* bare TiN(100) surface, MoOCl4 adsorbed on a full inhibitor layer of 3-hexyne (bound by hexyne → C6H9* + ½ H2; 2.8 per nm²), less one molecule per cell,, lateral cell area: 1.78 nm²: r²SCAN+rVV10 (remark: its electronic state is in doubt) shortest chlorine–titanium distance, from the molecule to the surface 2.39 Å, shortest oxygen–titanium distance, from the molecule to the surface 1.76 Å, vertical position of the precursor's Mo atom relative to the topmost non-hydrogen atom of the unperturbed layer, positive above -2.4 Å, net molecular charge in the adsorbed state (Bader partitioning) -1.82 e